crystal  space group  system  functional  remark  result
Sn2GeSi5  P3m1, trigonal  Sb_Ge (site 2 of 2), substitution level 1/6  DFT (LDA)  doubtful  total magnetic moment per cell 0.000 Bohr magnetons; max. atomic spin moment ms 0.000 Bohr magnetons
1T-platinum disulphide  -  Fe_Pt, x_Fe = 11.1%  mTASK  doubtful: the moment doesn't fit the electron count, so bands are partly filled on this k-mesh  total magnetic moment per cell 1.48 Bohr magnetons; max. atomic spin moment ms 1.931 Bohr magnetons
hexagonal β-CuCNS  -  Rh_Cu, x_Rh = 5.56%  DFT (LDA)  -  total magnetic moment per cell 1.966 Bohr magnetons; max. atomic spin moment ms 1.051 Bohr magnetons
InAl4P4As  Imm2, orthorhombic  V_P⁰ (site 2 of 4), cell size N_atoms = 30  DFT-PBEsol  doubtful  total magnetic moment per cell 0.500 Bohr magnetons; max. atomic spin moment ms 0.032 Bohr magnetons
La2FeAlO6  I4/m, tetragonal  Ru_Fe, substitution level 1/4  r2SCAN+rVV10  not the ground state  total magnetic moment per cell 16 Bohr magnetons; max. atomic spin moment ms 4.017 Bohr magnetons
chalcopyrite silver selenogallate  -  Ti_Ga, substitution level 1/8  DFT (LDA)  -  total magnetic moment per cell 0.926 Bohr magnetons; max. atomic spin moment ms 0.897 Bohr magnetons
cadmium(II) selenide  Fm-3m, cubic  Cr_Cd, substitution level 1/27  DFT (r2SCAN)  doubtful: the moment doesn't fit the electron count, so bands are partly filled on this k-mesh  total magnetic moment per cell 3.028 Bohr magnetons; max. atomic spin moment ms 3.179 Bohr magnetons
In7As3Sb4  Cm  neutral In vacancy (site 6 of 7), 42-atom cell  r2SCAN+D4  doubtful  total magnetic moment per cell 0.333 Bohr magnetons; max. atomic spin moment ms 0.054 Bohr magnetons
RbLiCdS2  I-4m2, tetragonal  Li_Cd⁰, cell size N_atoms = 25  WC  doubtful  total magnetic moment per cell 0.000 Bohr magnetons; max. atomic spin moment ms 0.000 Bohr magnetons
Ba2FeNbO6  P4/mmm  Ti substituting for Nb, 1 in 4  HSE12  not the ground state  total magnetic moment per cell 19 Bohr magnetons; max. atomic spin moment ms 4.123 Bohr magnetons
Cs2TeOF4  Cmcm, orthorhombic  V_Cs⁰ (12-fold site), cell size N_atoms = 32  DFT-PBEsol  -  total magnetic moment per cell 1 Bohr magnetons; max. atomic spin moment ms 0.124 Bohr magnetons
VAl2Cl8  C2/c, monoclinic  Vac_Al⁰, cell size N_atoms = 44  r2SCAN+D3(BJ)  -  total magnetic moment per cell 9 Bohr magnetons; max. atomic spin moment ms 2.524 Bohr magnetons
ferric fluoride  I4_1/amd, tetragonal  Mn_Fe, substitution level 1/8  GAM  -  total magnetic moment per cell 1 Bohr magnetons; max. atomic spin moment ms 4.168 Bohr magnetons
W3MoS7Se  Pm  neutral W interstitial, 24-atom cell  DFT (r2SCAN)  doubtful: the moment doesn't fit the electron count, so bands are partly filled on this k-mesh  total magnetic moment per cell 0.595 Bohr magnetons; max. atomic spin moment ms 0.144 Bohr magnetons
BaAl2O4  P6322  As substituting for O (5-fold site), 3.12% As  DFT (r2SCAN)  -  total magnetic moment per cell 1 Bohr magnetons; max. atomic spin moment ms 0.438 Bohr magnetons
A-type yttrium sesquioxide  -  N_O (6-fold site), substitution level 1/18  r2SCAN+D3(BJ)  -  total magnetic moment per cell 1 Bohr magnetons